DFT results

According to GGA-PBEsol, CrTiCN in Cm, No. 8 ((001) in-plane biaxial strain of +1.2%) has a density of states within about 0.4 eV of the Fermi level of 0.381 states/eV per atom, a largest spin moment on one atom of 1.554 μB, an energy relative to the unstrained cell of 4.641 meV/atom and a mean in-plane stress, positive in tension of 7.019 GPa.
According to LAK, WHf3Se2Te6 in P3m1 (on the lattice of WMo3Se2Te6) has a density of states within about 0.4 eV of the Fermi level of 0.547 states/eV per atom.
According to PBE+D3(BJ), ZrMoTe₄ (zirconium molybdenum telluride) in Pmn2₁, No. 31 has a density of states within about 0.4 eV of the Fermi level of 0.544 states/eV per atom.
At the GGA-PBE level, GaTaC₂ (gallium tantalum carbide) in P3m1, No. 156 (same cell size and shape as GaVC₂) shows a density of states within about 0.4 eV of the Fermi level of 0.302 states/eV per atom.